| formula | space group | case | theory | remark | substitution energy [eV] |
|---|---|---|---|---|---|
| MgHgS2 | Cm | copper on the magnesium site (Cu_{Mg}) (site 2 of 2), 1/8 substitution | GGA-PBEsol | - | 3.04 |
| Al2B4N5As | R3 | germanium on the aluminum site (Ge_{Al}) (site 2 of 2), 1/8 substitution | r2SCAN meta-GGA | - | 5.30 |
| Ca2Pt3CuGa4 | P-4m2 | lanthanum on the calcium site (La_{Ca}), 1/8 substitution | r2SCAN+SOC | doubtful: it includes the strain energy of another functional's geometry | -0.65 |
| MgNiP | P63/mmc | S substituting for P, 1 in 8 | GGA-PBEsol | - | -0.47 |